First-principles data

[Boltzmann equation in r²SCAN] orthorhombic GdYH₂O₂ (space group Pmc2₁): off-diagonal share of the lattice thermal conductivity at 300 K from r2SCAN Boltzmann transport = 1.18 %, average frequency-normalised phonon linewidth at 300 K (Boltzmann transport, r2SCAN) = 1.61 %
[Boltzmann equation in r²SCAN] SrMg2(PO4)2 (space group P-3): off-diagonal share of the lattice thermal conductivity at 300 K from r2SCAN Boltzmann transport = 20.12 %, ratio of maximum to minimum directional lattice thermal conductivity at 300 K from the Boltzmann transport equation with the r2SCAN functional = 1.12, 300 K lattice thermal conductivity (LTC) in the lowest-κ direction from r2SCAN Boltzmann transport calculations = 1.74 W/mK, average frequency-normalised phonon linewidth at 300 K (Boltzmann transport, r2SCAN) = 4.00 %, average lattice thermal conductivity at 300 K (r2SCAN) = 1.9 W/mK
[Boltzmann equation in r²SCAN] tetragonal Ag₂BeGeO₄ (space group I4̄): off-diagonal share of the lattice thermal conductivity at 300 K from r2SCAN Boltzmann transport = 15.95 %, ratio of maximum to minimum directional lattice thermal conductivity at 300 K from the Boltzmann transport equation with the r2SCAN functional = 1.55, 300 K lattice thermal conductivity (LTC) in the lowest-κ direction from r2SCAN Boltzmann transport calculations = 1.25 W/mK, average frequency-normalised phonon linewidth at 300 K (Boltzmann transport, r2SCAN) = 4.20 %, average lattice thermal conductivity at 300 K from the Boltzmann transport equation with r2SCAN = 1.71 W/mK
[Boltzmann equation in r²SCAN+rVV10] AgCuGa2Te2Se2 (space group C2): off-diagonal share of the lattice thermal conductivity at 300 K from r2SCAN Boltzmann transport = 4.47 %, ratio of maximum to minimum directional lattice thermal conductivity at 300 K from the Boltzmann transport equation with the r2SCAN functional = 1.31, 300 K lattice thermal conductivity (LTC) in the lowest-κ direction from r2SCAN Boltzmann transport calculations = 1.92 W/mK, mean relative phonon linewidth at 300 K (dispersion-corrected r2SCAN) = 3.0 %, average lattice thermal conductivity at 300 K from the Boltzmann transport equation with r2SCAN = 2.21 W/mK
[Boltzmann equation in r²SCAN] orthorhombic ordered Ga₀.₅Al₁.₅O₃ (space group Pna2₁): off-diagonal share of the lattice thermal conductivity at 300 K from r2SCAN Boltzmann transport = 12.72 %, ratio of maximum to minimum directional lattice thermal conductivity at 300 K from the Boltzmann transport equation with the r2SCAN functional = 1.26, 300 K lattice thermal conductivity (LTC) in the lowest-κ direction from r2SCAN Boltzmann transport calculations = 6.06 W/mK, average frequency-normalised phonon linewidth at 300 K (Boltzmann transport, r2SCAN) = 1.42 %, average lattice thermal conductivity at 300 K from the Boltzmann transport equation with r2SCAN = 6.59 W/mK, r2SCAN orientationally averaged lattice thermal conductivity κ_lat for 20 nm grains at 300 K = 3.1 W/mK
[Boltzmann equation in r²SCAN] Li2CuVS4 (space group I-42m): off-diagonal share of the lattice thermal conductivity at 300 K from r2SCAN Boltzmann transport = 3.26 %, κL,max/κL,min (r2SCAN, 300 K) = 1.7, r2SCAN phonon thermal conductivity κph in the direction of poorest heat conduction at 300 K = 3.33 W/mK, r2SCAN average phonon linewidth-to-frequency ratio at 300 K = 2.8 %, average lattice thermal conductivity at 300 K from the Boltzmann transport equation with r2SCAN = 4.85 W/mK
[Boltzmann equation in r²SCAN+rVV10] Ba2AuP (space group Cmcm): off-diagonal share of the lattice thermal conductivity at 300 K from r2SCAN Boltzmann transport = 19.52 %, ratio of maximum to minimum directional lattice thermal conductivity at 300 K from the Boltzmann transport equation with the r2SCAN functional = 1.45, 300 K lattice thermal conductivity (LTC) in the lowest-κ direction from r2SCAN Boltzmann transport calculations = 0.54 W/mK, average frequency-normalised phonon linewidth at 300 K (Boltzmann transport, r2SCAN) = 5.75 %, average lattice thermal conductivity at 300 K from the Boltzmann transport equation with r2SCAN = 0.65 W/mK
[Boltzmann equation in r²SCAN] orthorhombic GaO (space group Imm2): off-diagonal share of the lattice thermal conductivity at 300 K from r2SCAN Boltzmann transport = 0.20 %, κL,max/κL,min (r2SCAN, 300 K) = 1.9, r2SCAN phonon thermal conductivity κph in the direction of poorest heat conduction at 300 K = 22.82 W/mK, r2SCAN average phonon linewidth-to-frequency ratio at 300 K = 0.8 %, average lattice thermal conductivity at 300 K from the Boltzmann transport equation with r2SCAN = 32.72 W/mK